1. reaction Ir(acac)3* → Ir(acac)2* + acac* on Ir(111) precovered with 1.2 acac per nm², 1.61 nm² cell, acac: acetylacetonate: r2SCAN+rVV10//rev-vdW-DF2 (remark: the same calculation in rev-vdW-DF2 missed its lab check on clean surfaces' barriers; the barrier may be far too high, as the path may not begin at the reactant's lowest pose; any barrier to entering the layer is left out; DFT didn't follow the whole path) apparent activation energy relative to the gas-phase reactant -1.17 eV
2. reaction Si3H8* → SiH3SiH2* + SiH3* on Si-terminated tetragonal MoSi2(112) precovered with 12.1 O per nm², surface cell area 1.24 nm²: RPBE//rev-vdW-DF2 (remark: the layer has a lower arrangement that the search missed; the surface itself rearranges; may include a further rebuilding of the surface; a lower path, on which other bonds change too, may exist; only an estimate, as no saddle converged) apparent activation energy relative to the gas-phase reactant 1.74 eV
3. *WOBr₄ → *WBr₄ + *O over W(110): r2SCAN+rVV10//rev-vdW-DF2 (remark: the same calculation in rev-vdW-DF2 missed its lab check; only an estimate, as no saddle converged; a reactant or product has no intact minimum) apparent activation energy relative to the gas-phase reactant -5.78 eV
4. surface reaction SiCl₃OC(CH₃)(CHC(CH₃)(O))(ads) → acac(ads) + SiCl₃(ads) on MnP-type RhSi(011) with Si termination (lattice parameters b < a < c), acac: acetylacetonate: RPBE//rev-vdW-DF2 apparent activation energy relative to the gas-phase reactant 1.45 eV